First-principles data

Q: What does PBEsol on HSE06 geometries give for N on O's site next to N on O's site in cubic Y2O3 (space group Ia-3) (charge +3, spin 1/2, about C1 symmetry, nucleus: Y with 5 O at 2.15 to 2.31 Å and 1 N at 2.62 Å, 3.35 Å from the atom with the most spin) (remark: the isotropic part lacks core polarization)?
A: The ⁸⁹Y isotropic hyperfine coupling constant is -9.88 MHz and the ⁸⁹Y uniaxial hyperfine constant (A∥ − a_iso)/2 is -1.89 MHz.

Task: estimate the r2SCAN on HSE06 geometries result for the La-Y pair (LaAl–YAl) in α-Al2O3 (charge +1, spin 1/2, about C1 symmetry, nucleus: Y with 10 O at 2.02 to 3.06 Å, part of the defect, 2.51 Å from the atom with the most spin) (remark: the isotropic part lacks core polarization).
Answer: ⁸⁹Y isotropic hyperfine coupling constant 5.75 MHz and ⁸⁹Y uniaxial hyperfine constant (A∥ − a_iso)/2 -0.45 MHz